Computed values

According to DFT-PBEsol, RhNaTe2 in R-3m, rhombohedral has a calculated bandgap energy of 0.22 eV.
At the HSE06+D3(BJ) level, MoTiS4 in R3m, rhombohedral (lattice parameters set to ZrMoS4 values) shows a calculated bandgap energy of 0.00 eV.
At the WC level, Ag2LaMg in Fm-3m, cubic shows a calculated bandgap energy of 0.00 eV.
According to PBE0+SOC, BeZn4Te5 in R3m has a calculated bandgap energy of 2.85 eV.
According to DD-r²SCANH, B1 ZnO (uniaxial strain ∥ [001]: +0.75%) has a calculated bandgap energy of 3.15 eV. In experiments on unstrained ZnO (wurtzite, P63mc), the band gap is 3.2 eV.
According to DFT-PBEsol, antifluorite Li2O (ε_biax = -3% in the (110) plane) has a calculated bandgap energy of 4.84 eV. As measured, unstrained Li2O (Fm-3m) has a band gap of 8.0 eV (single crystal).
According to r²SCAN+rVV10, ordered AuGaS1.5Se0.5 in C2, monoclinic has a calculated bandgap energy of 1.19 eV.
At the DFT-HSE06 level, ordered In0.25Al0.75As0.5Sb0.5 in R3m, rhombohedral shows a calculated bandgap energy of 1.09 eV.
According to DFT-HSE06, Ca2H2BrI in P4mm (on the lattice of Sr2H2BrI) has a calculated bandgap energy of 4.22 eV.
According to DFT-r2SCAN, AlNi2Nb in P63/mmc, hexagonal has a calculated bandgap energy of 0.00 eV. Experimentally, AlNi2Nb (Heusler, Fm-3m) has a band gap of 0 eV (a metal, no gap).
At the DFT-r2SCAN level, ordered Hg0.2Zn0.8Se0.2Te0.8 in Cm, monoclinic (ε_biax = +1.5% in the (001) plane) shows a calculated bandgap energy of 0.93 eV.
According to DFT-HSE06, AuPdSrSi2 in I-4m2, tetragonal (uniaxial strain ∥ [110]: -2.4%) has a calculated bandgap energy of 0.00 eV.
According to LC-ωPBE, Al6P3AsSb2 in P3m1, trigonal (uniaxial strain ∥ [0001]: +0.5%) has a calculated bandgap energy of 5.24 eV.
At the DFT-HSE06 level, ordered Mg0.5Cd0.25Zn0.25Se in P-4m2, tetragonal shows a calculated bandgap energy of 2.63 eV.
At the DD-RSH-CAM level, Tl3ClBr2 in Immm shows a calculated bandgap energy of 3.55 eV.
At the DFT-PBEsol level, ordered Si0.5Sn0.5O2 in P21/c, monoclinic shows a calculated bandgap energy of 2.11 eV.
According to HSE06+D3, HRhS2 in Pmn21, orthorhombic (ε_biax = +1% in the (010) plane) has a calculated bandgap energy of 1.47 eV.
At the GAM level, ordered In0.5Al0.5BP2 in Pmm2, orthorhombic shows a calculated bandgap energy of 0.72 eV.
According to HSE06+D3, NiO2 in P63mc, hexagonal ((0001) in-plane biaxial strain of +1.5%, no out-of-plane cell relaxation) has a calculated bandgap energy of 2.50 eV.
According to r²SCAN+D3(BJ), InAl6N7 in R3m (+1% uniaxial strain along [0001]) has a calculated bandgap energy of 1.67 eV.
At the DFT-r2SCAN level, SnAl2GaCo4 in Pmmm, orthorhombic shows a calculated bandgap energy of 0.00 eV.
At the DFT-HSE06 level, B3As2Sb in Imm2, orthorhombic shows a calculated bandgap energy of 1.53 eV.
According to r²SCAN+rVV10, NiRhW2 in Pmm2, orthorhombic has a calculated bandgap energy of 0.00 eV.
At the DSH level, SnCdK2S4 in I-42m, tetragonal (at 3 GPa) shows a calculated bandgap energy of 4.07 eV. Measurements on SnCdK2S4 (monoclinic) at ambient pressure find a band gap of 2.2 eV.